O6 P4 S1 (P21/c, monoclinic), pressurized to 3 GPa | r2SCAN+D3(BJ) | longest distance from P to its first shell of neighbours: 1.686 Å | change in volume: -14.57 %
As1 P1 Sn1 Zn1 (I212121, orthorhombic) | HSE06 hybrid DFT | longest distance from P to its first shell of neighbours: 2.532 Å
Al3 As3 Ga3 P1 Sb2 (Cm, monoclinic), -1.5% strain applied along the [100] axis | HSE06 hybrid DFT | longest distance from P to its first shell of neighbours: 2.435 Å | mean transverse strain: 0.372 %
α-CdP2, pressurized to 4 GPa | HSE06 hybrid DFT | longest distance from P to its first shell of neighbours: 2.171 Å | change in volume: -5.522 %
InAl5P6 (C222), -1.5% biaxial strain in the (001) plane | r2SCAN meta-GGA | longest distance from P to its first shell of neighbours: 2.513 Å | strain normal to the (001) plane: 1.478 %
F3 In2 P3 Sc2 (C2, monoclinic), -3% strain applied along the [010] axis | HSE06 hybrid DFT | longest distance from P to its first shell of neighbours: 2.686 Å | mean transverse strain: 1.334 %
ordered Ga0.5In0.5P0.5As0.5 (Pmm2, orthorhombic), pressurized to 1 GPa | HSE06 hybrid DFT | longest distance from P to its first shell of neighbours: 2.532 Å | change in volume: -1.361 %
Ca5 Ga2 P4 (Cmce, orthorhombic), pressurized to 8 GPa | r2SCAN meta-GGA | longest distance from P to its first shell of neighbours: 2.739 Å | change in volume: -15.22 %